| compound | space group | system | method | V/N [A^3/atom] |
|---|---|---|---|---|
| Sn2Si3Ge5 | R3m | - | SevenNet-l3i5 (machine-learned potential) | 25 |
| Al₂NP | R3m, #160 | - | PET-OMat-S+D3(BJ) (machine-learned potential) | 15 |
| KNaGeF₆ | F-43m, #216 | ε_biax = -0.5% in the (001) plane | PET-MAD-S 1.6+D3(BJ) (machine-learned potential) | 14 |
| V₂O₃F | C2/m, #12 | - | PBE+U | 11 |